{"formula": "hexagonal La2O3", "sg": "P-3m1", "case": "Hf on La's site next to interstitial O, charge -1, C3 but nearly C3v symmetry, local vibrational mode: the 4th highest of 4, mainly a stretch of Hf-O", "xc": "r²SCAN", "remark": "its lab check passed, but had no case like this; the structure may be metastable in r2SCAN; may lie within the host's longitudinal optical band", "harmonic wavenumber [cm-1]": 560}
{"formula": "InGaZnO₄ in a low-density amorphous state at 4.75 g/cm³", "case": "O atom (bonded to 1 In and 2 Zn; 3.27 Å from the defect) at an O vacancy with one H 4.3 Å away (charge +1; as H on metal; the missing O was bonded to 2 In and 1 Ga; the metals nearest to the vacant site are Ga at 1.9 Å, In at 2.4 Å, In at 2.9 Å, Zn at 3.3 Å and Zn at 4.0 Å)", "xc": "r²SCAN", "remark": "not checked against measurements; a learned potential made the glass; without the cell's charged background, about 0.2 eV higher per unit of positive charge; with the core hole its sign may differ", "initial-state O 1s binding-energy shift (relative to its element's mean in the defect-free film) [eV]": 0.32, "initial-state O 1s binding-energy shift (relative to the same atom without the defect) [eV]": 0.16}